Compound; Symmetry; Functional; Result
azurite (Cu3(CO3)2(OH)2); -; r2SCAN meta-GGA; "elastic constant C44 35.7 GPa; elastic constant C55 26.7 GPa; elastic constant C66 19.2 GPa; elastic constant C15 23.0 GPa; elastic constant C25 11.5 GPa; elastic constant C35 3.0 GPa"
In7Cr9S24; Cm; r2SCAN meta-GGA; "elastic constant C11 116 GPa; elastic constant C12 46.9 GPa; elastic constant C13 41.3 GPa; elastic constant C22 116 GPa; elastic constant C23 40.5 GPa; elastic constant C33 126 GPa"
In2IrLa8; C2/m; r2SCAN meta-GGA; "elastic constant C44 6.9 GPa; elastic constant C55 17.7 GPa; elastic constant C66 17.8 GPa; elastic constant C15 -6.4 GPa; elastic constant C25 7.3 GPa; elastic constant C35 2.7 GPa"
Pt8PdRu2; C2/m; r2SCAN meta-GGA; elastic constant C46 -1.5 GPa
Au3La2Si; Fmmm; r2SCAN meta-GGA; "elastic constant C44 29.5 GPa; elastic constant C55 26.9 GPa; elastic constant C66 22.8 GPa"
CoCO3 (cobalt carbonate); Pnma; r2SCAN+U; "elastic constant C11 158 GPa; elastic constant C12 79.9 GPa; elastic constant C13 101 GPa; elastic constant C22 218 GPa; elastic constant C23 114 GPa; elastic constant C33 193 GPa"
AuCuBa2P2; P-6m2; r2SCAN+rVV10; "elastic constant C11 123 GPa; elastic constant C12 42.6 GPa; elastic constant C13 44.2 GPa; elastic constant C33 98.5 GPa; elastic constant C44 38.0 GPa"
Sn4TiO10; P-1; r2SCAN meta-GGA; "elastic constant C11 265 GPa; elastic constant C12 172 GPa; elastic constant C13 163 GPa; elastic constant C22 320 GPa; elastic constant C23 149 GPa; elastic constant C33 390 GPa"
Cd2MgSe2S; Cmc21; r2SCAN+rVV10; "elastic constant C11 78.4 GPa; elastic constant C12 48.0 GPa; elastic constant C13 41.0 GPa; elastic constant C22 77.0 GPa; elastic constant C23 40.7 GPa; elastic constant C33 86.1 GPa"
V4O7F5; P1; r2SCAN+U; "elastic constant C11 60.0 GPa; elastic constant C12 3.5 GPa; elastic constant C13 -21.9 GPa; elastic constant C22 147 GPa; elastic constant C23 36.0 GPa; elastic constant C33 62.4 GPa"
ZnPdSr4; C2/c; r2SCAN meta-GGA; elastic constant C46 1.6 GPa
CdMgO2; I-42d; r2SCAN meta-GGA; "elastic constant C11 142 GPa; elastic constant C12 107 GPa; elastic constant C13 105 GPa; elastic constant C33 124 GPa; elastic constant C44 54.3 GPa; elastic constant C66 50.4 GPa"
AlZrAg2; P4mm; r2SCAN meta-GGA; "elastic constant C11 133 GPa; elastic constant C12 94.7 GPa; elastic constant C13 101 GPa; elastic constant C33 115 GPa; elastic constant C44 69.1 GPa; elastic constant C66 49.7 GPa"
monoclinic thallium gallium disulfide; -; r2SCAN+rVV10; "elastic constant C11 57.1 GPa; elastic constant C12 35.1 GPa; elastic constant C13 28.2 GPa; elastic constant C22 57.0 GPa; elastic constant C23 28.1 GPa; elastic constant C33 59.7 GPa"
Pb3Cu3(PO4)4; C2/c; r2SCAN meta-GGA; "elastic constant C11 138 GPa; elastic constant C12 38.7 GPa; elastic constant C13 61.4 GPa; elastic constant C22 98.7 GPa; elastic constant C23 43.1 GPa; elastic constant C33 122 GPa"
C8H18N3OP; P-1; r2SCAN+rVV10; "elastic constant C44 6.5 GPa; elastic constant C55 3.1 GPa; elastic constant C66 6.0 GPa; elastic constant C14 1.0 GPa; elastic constant C15 2.0 GPa; elastic constant C16 2.8 GPa"
V2In2O7; Cm; r2SCAN+U; "elastic constant C11 214 GPa; elastic constant C12 116 GPa; elastic constant C13 82.2 GPa; elastic constant C22 183 GPa; elastic constant C23 113 GPa; elastic constant C33 187 GPa"
Y6CuS5; C2/m; r2SCAN meta-GGA; elastic constant C46 20.0 GPa
YAg6Zn6; Immm; r2SCAN meta-GGA; "elastic constant C44 21.5 GPa; elastic constant C55 21.9 GPa; elastic constant C66 23.9 GPa"
ZnMg2SrSi; I4mm; r2SCAN meta-GGA; "elastic constant C11 98.4 GPa; elastic constant C12 20.5 GPa; elastic constant C13 26.0 GPa; elastic constant C33 97.4 GPa; elastic constant C44 42.0 GPa; elastic constant C66 38.9 GPa"
PtTe2; P63mc; r2SCAN+rVV10; "elastic constant C11 132 GPa; elastic constant C12 57.0 GPa; elastic constant C13 23.7 GPa; elastic constant C33 41.5 GPa; elastic constant C44 13.3 GPa"
SnK4Sb2F14; P-1; r2SCAN meta-GGA; "elastic constant C45 -1.5 GPa; elastic constant C46 3.2 GPa; elastic constant C56 0.4 GPa"
Sr6TeSe5; C2/m; r2SCAN+rVV10; elastic constant C46 11.4 GPa
AgRhF6; P-1; r2SCAN meta-GGA; "elastic constant C11 55.8 GPa; elastic constant C12 15.2 GPa; elastic constant C13 28.6 GPa; elastic constant C22 39.3 GPa; elastic constant C23 22.2 GPa; elastic constant C33 58.5 GPa"